Computed values

Task: estimate the ωB97M-V/C-PCM//B3LYP-D4 result for H3PO4(aq) + Al(OH)2(AsH2)(H2O)(aq) → P(O)(OH)2(OAl(OH)2(H2O))(aq) + AsH3(aq) (purely implicit solvation in pure water, undissociated molecules at 1 M) (remark: checked against only a few measurements).
Answer: ΔrG(25 °C) -127.7 kJ/mol

Q: What does DFT-PBEsol give for a lone tungsten atom on rhodium (111) carrying 25% of a monolayer of carbon (remark: the same calculation in r2SCAN+rVV10 missed its lab check on metal adatoms; the added element's arrangement is assumed; one such structure, met by chance)?
A: The E_ads (free-atom reference) after it has entered or rearranged the surface is -9.724 eV.

Task: estimate the DFT-r2SCAN result for an O atom (neighbours In at 2.03 Å (which has 5 O), In at 2.05 Å (5 O), In at 2.08 Å (5 O); 3.04 Å from the defect) at interstitial H (charge -1; as H on metal; nearest metals Zn at 1.7 Å, Zn at 1.9 Å, In at 2.3 Å, Zn at 2.5 Å and Zn at 3.1 Å) in amorphous indium gallium zinc oxide with an atomic ratio of In:Ga:Zn = 5:1:6 (remark: such values missed their lab check; a learned potential made the glass; usually not the lowest form at this charge; includes a lasting rearrangement of the glass).
Answer: ¹⁷O QCC (C_Q) 4.58 MHz and EFG asymmetry parameter η 0.29

Q: What does DFT-PBEsol give for O_i at the ⟨100⟩ edge dislocation in Ta (Im-3m) (b = ⟨100⟩, ξ ∥ ⟨011⟩, (011) glide plane, defect repeated periodically every 9.3 Å along the line)?
A: The shortest interatomic distance to O at the core is 2.03 angstrom, the Löwdin atomic charge of O at the dislocation core is -0.48 e, the distance r from the core center, most stable site is 2.3 angstrom and the excess Voronoi volume of the lowest-energy site, evaluated in the undecorated dislocation core is 11.1 %.